DFT results

[DFT (r2SCAN)] orthorhombic La3Cu (Pnma): density of states within about 0.4 eV of the Fermi level = 1.177 states/eV per atom, energy relative to the Cmcm structure = 4.46 meV/atom
[DFT-PBEsol] rhombohedral Y3Ni3Zn2N2 (R-3m): density of states within about 0.4 eV of the Fermi level = 0.494 states/eV per atom
[r²SCAN+SOC] HfIrSb (P42/mmc): density of states within about 0.4 eV of the Fermi level = 0.424 states/eV per atom
[HISS] hexagonal Y3MnAl3SiGe (P-6), spins ferromagnetic: density of states within about 0.4 eV of the Fermi level = 0.308 states/eV per atom, spin polarisation near the Fermi level = 10.07 %, largest spin moment on one atom = 3.830 μB
[HSEsol] trigonal Ta3Co7MoAl (P3m1): density of states within about 0.4 eV of the Fermi level = 0.493 states/eV per atom, spin polarisation near the Fermi level = 7.54 %, largest spin moment on one atom = 2.196 μB
[BLYP] orthorhombic Au9CuAg2 (Cmmm): density of states within about 0.4 eV of the Fermi level = 0.266 states/eV per atom
[rev-vdW-DF2] hexagonal Zr3NbSe8 (P-6m2): density of states within about 0.4 eV of the Fermi level = 0.570 states/eV per atom
[DFT (r2SCAN)] monoclinic Fe3Ir8 (C2/m), +2.25% shear strain between [001] and [010]: density of states within about 0.4 eV of the Fermi level = 0.768 states/eV per atom, spin polarisation near the Fermi level = 0.38 %, largest spin moment on one atom = 3.197 μB
[DFT-PBEsol] orthorhombic Co3GeSi (Cmcm), no spin: density of states within about 0.4 eV of the Fermi level = 0.920 states/eV per atom, energy relative to the ferromagnetic start = 13.15 meV per Co atom
[DFT-PBEsol] monoclinic CsRbAu6Se4 (Cm): density of states within about 0.4 eV of the Fermi level = 0.211 states/eV per atom
[DFT-PBEsol] monoclinic SrAg2IrF8 (P2/m), on the lattice of BaAg2IrF8: density of states within about 0.4 eV of the Fermi level = 0.496 states/eV per atom, spin polarisation near the Fermi level = -32.40 %, largest spin moment on one atom = 0.558 μB
[SOGGA] monoclinic VPtSe3Te (C2/m): density of states within about 0.4 eV of the Fermi level = 0.570 states/eV per atom, spin polarisation near the Fermi level = 46.44 %, largest spin moment on one atom = 1.361 μB